{"formula": "α-cristobalite SiO₂(101) surface with 4.9 single silanol groups per nm²", "case": "I atom (bonded to Hf; one of 4 alike) of intact adsorbed HfI4, adsorption density 0.61 nm⁻²", "xc": "HSE06 ΔSCF on r²SCAN+rVV10 geometries", "remark": "its lab check passed, but had no case like this", "I 3d5/2 XPS binding energy referred to the vacuum level of the surface before adsorption and calibrated to a single measured peak [eV]": 625.26}
{"formula": "lone rhodium adatom at a B step on Rh(111) whose edge has silicon in every second site", "xc": "transition-state theory on r²SCAN+rVV10 with PBEsol's prefactor", "remark": "this method missed its lab check on barriers; the slab's magnetism may be an artefact; the added element's arrangement is assumed", "hopping rate per path along the step edge, at its foot, at 25 °C [s⁻¹]": 1.3e-05, "hopping rate per path along the step edge, at its foot, at 100 °C [s⁻¹]": 0.040, "hopping rate per path along the step edge, at its foot, at 250 °C [s⁻¹]": 360, "hopping rate per path along the step edge, at its foot, at 400 °C [s⁻¹]": 56000}
{"formula": "polar Pca2₁ phase of Hf₀.₅Zr₀.₅O₂ with 12.5 cat.% Sm and compensating vacancies on 3.12% of O sites", "case": "cell and ions relaxed to zero stress, single Hf₁₄Zr₁₄Sm₄O₆₂ SQS cell", "xc": "DFT-PBEsol", "remark": "not checked against measurements; the polar phase is strongly distorted", "K_VRH [GPa]": 198, "Hill-averaged shear modulus [GPa]": 85}
{"formula": "gas-phase reaction [Ag(OMe)]2 → 2 Ag(OMe)", "xc": "a collision-limit estimate on ωB97M-V//PBE0-D3(BJ)", "remark": "not checked against measurements", "log10 of the upper limit to the high-pressure-limit rate constant (s⁻¹) at 200 °C": -1.9, "log10 of the upper limit to the high-pressure-limit rate constant (s⁻¹) at 300 °C": 1.6, "log10 of the upper limit to the high-pressure-limit rate constant (s⁻¹) at 400 °C": 4.1}
{"formula": "intermetallic BaPd", "sg": "Cmcm", "case": "after r2SCAN structural relaxation, unit cell with a < c < b", "xc": "r²SCAN+SOC", "average carrier speed at the Fermi level [×10⁵ m/s]": 4.73}
{"formula": "gas-phase ion-pair formation e⁻ + Zr(NHMe)4 → Zr(NHMe)3⁺ + NHMe⁻ + e⁻", "xc": "B2GP-PLYP-D3(BJ)//ωB97X-D3(BJ)", "remark": "not checked against measurements", "thermochemical reaction threshold ΔE(0 K) [eV]": 8.93}
{"formula": "charge-compensated Al/Ge co-doped polar orthorhombic ZrO₂ (Pca2_1) with Al on 12.5% and Ge on 6.25% of cation sites and vacancies on 3.12% of O sites", "case": "zero stress, single Zr₂₆Al₄Ge₂O₆₂ SQS, single domain, axis 1 ∥ long axis, axis 3 ∥ P (fluorite reference)", "xc": "hybrid DFT (HSE06)", "remark": "not checked against measurements; the polar phase is strongly distorted", "elastic constant C44 [GPa]": 60, "elastic constant C55 [GPa]": 21, "elastic constant C66 [GPa]": 73}
{"formula": "the gas-phase ion-pair formation e⁻ + CrO2Br → CrOBr⁺ + O⁻ + e⁻", "xc": "B2GP-PLYP-D3(BJ)//ωB97X-D3(BJ)", "remark": "not checked against measurements; the double hybrid and the other functionals disagree; spin-contaminated; a ground state's spin is unsure", "thermochemical reaction threshold ΔE(0 K) [eV]": 13.29}
{"formula": "4H-silicon carbide", "case": "B-F pair (B(C)–Fᵢ), most stable geometry for each charge state", "xc": "DD-r²SCAN", "remark": "not checked against measurements", "relaxation volume for q = +2, EF at the VBM [Å^3]": 13.2, "relaxation volume ΔV_rel of the +2 charge state, Fermi energy at the conduction band edge [Å^3]": 14.1, "∂E^f/∂ε_biax, (001) plane, tensile ε > 0, q = +2, EF = VBM [meV/%]": -513, "dE_f/dε for uniaxial stress ∥ [100] (ε > 0 in tension, q = +2, EF = E_VBM, min. over orientations) [meV/%]": -225, "max ∂E_form/∂ε for [100] uniaxial stress, tension positive, maximum taken over orientations, charge state q = +2, εF = VBM [meV/%]": -164}
{"formula": "InP (indium phosphide)", "case": "P-on-In antisite, most stable geometry for each charge state", "xc": "DFT (r2SCAN)", "relaxation volume for q = +2, EF at the VBM [Å^3]": -12.2, "relaxation volume ΔV_rel of the +2 charge state, Fermi energy at the conduction band edge [Å^3]": 15.2, "∂E^f/∂ε_biax, (001) plane, tensile ε > 0, q = +2, EF = VBM [meV/%]": 47, "slope of defect formation energy vs. tensile strain, uniaxial stress along [110], charge +2, Fermi level at the valence band edge [meV/%]": 23}
{"formula": "B2 RhAl", "sg": "Pm-3m", "case": "r2SCAN structure", "xc": "DFT-PBEsol", "resistivity–mean free path product, constant-λ approximation [×10⁻¹⁶ Ω m²]": 17.0}
{"formula": "the gas-phase dissociation ZrClI → ZrCl + I", "xc": "ωB97M-V//ωB97X-D3(BJ)", "remark": "not checked against measurements; a ground state's spin is unsure", "BDE at 0 K [eV]": 3.81}
{"formula": "amorphous InGaZnO₄ with 6.9×10¹⁴ OH/cm²", "case": "reaction C4H9S* → C4H8 + S* + H* at a full inhibitor layer of butanethiol (bound by BuSH + OH* → C4H9S* + H2O; 5.2 per nm²), A = 1.16 nm² per cell", "xc": "transition-state theory on HSE06-D3(BJ)//r²SCAN+rVV10", "remark": "r2SCAN+rVV10 missed its lab check on layers' densities and losses; one patch of a glass that a learned potential made; other bonds change too; the loss may only thin the layer; the slab has a lower form; with estimated vibrations", "log₁₀ of the net reaction rate per surface site (s⁻¹) at 150 °C, side reactions ignored": -11.8, "log₁₀ of the net reaction rate per surface site (s⁻¹) at 250 °C, side reactions ignored": -7.1, "log₁₀ of the net reaction rate per surface site (s⁻¹) at 350 °C, side reactions ignored": -3.8, "log₁₀ of the net reaction rate per surface site (s⁻¹) at 450 °C, side reactions ignored": -1.5}
{"formula": "gas-phase dissociation MeSO3H → CH3SO3 + H", "case": "parent molecule: methanesulfonic acid", "xc": "r²SCAN-D4//ωB97X-D3(BJ)", "remark": "not checked against measurements", "BDE at 0 K [eV]": 4.18}
{"formula": "bare W(110) surface", "case": "ordered monolayer of the thiol C7H8S (R-SH → RS* + ½ H2, R = benzyl), molecules packed at 4.72 per nm², 2 to a cell", "xc": "optB88-vdW on rev-vdW-DF2 geometries", "remark": "not checked against measurements; noisy by about 0.05 eV", "bare-substrate work function [eV]": 5.06}
{"formula": "amorphous In-Ga oxide (In:Ga = 1:2)", "case": "O atom (bonded to 1 In and 2 Ga; to 1 In and 3 Ga without the defect; 2.79 Å from the defect) at an O vacancy (charge 0; the missing O was bonded to 2 In and 2 Ga; nearest metals Ga at 1.8 Å, In at 1.8 Å, Ga at 2.2 Å, In at 2.8 Å and Ga at 3.5 Å)", "xc": "DFT (r2SCAN)", "remark": "not checked against measurements; a learned potential made the glass; includes a lasting rearrangement of the glass; with the core hole its sign may differ", "initial-state oxygen 1s core-electron binding energy minus its mean value in the film without defects [eV]": 0.55, "initial-state contribution to the O 1s binding energy shift, referenced to the same atom with no defect present [eV]": 0.37}
{"formula": "gas-phase ion-pair formation e⁻ + BH2(SMe) → BH(SMe)⁺ + H⁻ + e⁻", "xc": "ωB97M-V//ωB97X-D3(BJ)", "remark": "not checked against measurements", "thermochemical reaction threshold ΔE(0 K) [eV]": 10.71}
{"formula": "gas-phase ion-pair formation e⁻ + SiF(OEt) → SiF⁻ + OEt⁺ (rearranged) + e⁻", "xc": "ωB97M-V//ωB97X-D3(BJ)", "remark": "not checked against measurements", "thermochemical reaction threshold ΔE(0 K) [eV]": 10.51}
{"formula": "reaction [CH3][N]1[Si]2[N]([CH3])[C]12[CH3]* → cyclo[C(CH3)(NCH3)N(CH3)Si]* on Ru(10-11)", "xc": "r²SCAN+rVV10//rev-vdW-DF2", "remark": "not checked against measurements; a bond is so stretched that an adsorbate may be little more than its pieces; a pose with a barely broken bond is lower", "energy of reaction with all species adsorbed separately [eV]": -0.31}
{"formula": "gas-phase reaction GeMe3(NEt2) → GeHMe3 + EtN=CHMe", "xc": "CCSD(T)//PBE0-D3(BJ)", "remark": "not checked against measurements", "enthalpy of activation at 298 K (one step) [kJ/mol]": 316.3}
{"formula": "a shorted capacitor of wurtzite ZnO (0001) between Si-ended NiSi2(111) electrodes", "case": "8 cation planes thick, fluorite-type NiSi2 strained to fit the film, abrupt single-domain model, planes counted from the interface that the polarization points away from", "xc": "r²SCAN+rVV10", "remark": "not checked against measurements", "layer-resolved density of states at EF for cation layer 1 [per eV per cation]": 0.0099, "layer-resolved density of states at EF for cation layer 2 [per eV per cation]": 0.0072, "layer-resolved density of states at EF for cation layer 3 [per eV per cation]": 0.0070, "layer-resolved density of states at EF for cation layer 4 [per eV per cation]": 0.0054, "layer-resolved density of states at EF for cation layer 5 [per eV per cation]": 0.0038, "layer-resolved density of states at EF for cation layer 6 [per eV per cation]": 0.0029}
{"formula": "t-phase ZrO₂ (space group P42/nmc) with 6.25 cation% Ce", "case": "εxx = εyy = 0% referred to the polar phase's (111) plane, this phase's own lowest-energy orientation, one SQS realization, Zr₃₀Ce₂O₆₄", "xc": "r²SCAN+rVV10", "mean Ce charge state from Bader partitioning, positive for electron loss [e]": 2.42, "mean Zr charge state from Bader partitioning, positive for electron loss [e]": 2.70, "mean O charge state from Bader partitioning, positive for electron loss [e]": -1.34}
{"formula": "pseudomorphic Nb on Ag(111)", "case": "2 monolayers", "xc": "r²SCAN+rVV10", "Φ [eV]": 4.71, "min. distance, first deposited layer to substrate silver atoms [angstrom]": 2.96, "Bader partial charge per atom in the first layer [e]": 0.27, "magnitude of the topmost atomic layer's Hirshfeld magnetic moment per atom (spin only) [μB]": 0.00, "top-layer d-band center, εd − EF [eV]": 0.86}
{"formula": "W(NtBu)2(NMe2)2 adsorbed on Si(111), with one H on each top Si atom", "case": "coverage 0.65 × 10¹⁴ cm⁻², molecular state", "xc": "rev-vdW-DF2//r²SCAN+rVV10", "remark": "not checked against measurements", "adsorption energy (negative if bound) [eV]": -0.57}